DFT results

DFT (LDA) run on NaSnAs (space group No. 156) finished: formation energy = -0.3 eV per atom
hybrid DFT (HSE06) run on Ti4Cr4C3N (space group I4mm) finished: density of states within about 0.4 eV of the Fermi level = 0.268 states/eV per atom
DFT (r2SCAN) run on FeRu₃Al₄ (space group No. 123), with the lattice vectors of FeNi₃Al₄ (remark: without LO-TO splitting) finished: highest zone-center phonon frequency = 404 cm⁻¹
optB88-vdW run on Cu₂ZnSnSeTe₃ (space group No. 8) finished: density of states within about 0.2 eV of the Fermi level = 0.092 states/eV per atom
AM05 run on InGa₂AuAs₄ (space group No. 25) finished: density of states within about 0.2 eV of the Fermi level = 0.327 states/eV per atom
DFT (r2SCAN) run on Hf₃C₂N (space group No. 164) (remark: without LO-TO splitting) finished: highest zone-center phonon frequency = 660 cm⁻¹
HISS run on ZrAl2 (space group P6/mmm) (remark: without LO-TO splitting) finished: highest zone-center phonon frequency = 423 cm⁻¹
OFR2 run on Pd₄Se (space group No. 114), uniaxially strained by +3.6% along [001] finished: volume = 16 Å³ per atom
DFT (r2SCAN) run on ZrGaGe₂ (space group No. 139) finished: lowest optical phonon at the zone centre (negative if imaginary) = 80.19 cm⁻¹
DFT (PBEsol) run on MgCd₄S₃Te₂ (space group No. 119) finished: calculated smallest direct gap = 0.853 eV
DFT (PBEsol) run on LaPt₂Zn₃ (space group No. 191) finished: bulk modulus = 128 GPa
DFT (PBEsol) run on Cs4Na4PoTe3 (space group I4mm) finished: formation energy = -1.0 eV per atom
PET-OMAD-S (machine-learned potential) run on CaIrPd (space group No. 74) finished: formation energy = -0.5 eV per atom
hybrid DFT (HSE06) run on SrCaCl₂ (space group No. 166) finished: shear modulus (Hill average) = 7.42 GPa, Young's modulus (Hill average) = 20.19 GPa, elastic constant C11 = 34.93 GPa, elastic constant C12 = 15.33 GPa, elastic constant C13 = 21.37 GPa, elastic constant C33 = 31.41 GPa
DFT (PBEsol) run on CaNiGa₆ (space group No. 123) finished: density = 6.164 g/cm³, mean distance to the nearest neighbour = 2.535 Å, lattice constant a = 4.161 Å, mean distance from the Ni site to its 8 nearest neighbours = 2.461 Å
PET-OMAD-S (machine-learned potential) run on Mo₂Zn₂C (space group No. 194) finished: formation energy = 0.0 eV per atom